{"formula": "RbNaPb2As2", "sg": "P3m1, trigonal", "xc": "MACE-MPA-0 (machine-learned potential)", "atomic volume [Å³ per atom]": 33.5}
{"formula": "HfZrTa4Mo2C6", "sg": "Pm", "xc": "DFT-PBEsol", "atomic volume [Å³ per atom]": 12.2}
{"formula": "Y3Pt2Ni", "sg": "P2_1/m, monoclinic", "xc": "DFT-PBEsol", "atomic volume [Å³ per atom]": 20.9}
{"formula": "V4SeS3", "sg": "Pm, monoclinic", "xc": "PET-OMat-S (machine-learned potential)", "atomic volume [Å³ per atom]": 14.2}
{"formula": "CaMg2Hg3O6", "sg": "C2/m", "xc": "MACE-MPA-0+D3(BJ) (machine-learned potential)", "atomic volume [Å³ per atom]": 14.7}
{"formula": "Rh3NiGa2", "sg": "P-3m1", "xc": "DFT-PBEsol", "atomic volume [Å³ per atom]": 13.0}
{"formula": "Ta7Nb", "sg": "I4/mmm", "xc": "DFT-r2SCAN", "atomic volume [Å³ per atom]": 18.0}
{"formula": "V5Cr4Zn", "sg": "P4/mmm, tetragonal", "xc": "DFT-r2SCAN", "atomic volume [Å³ per atom]": 12.5}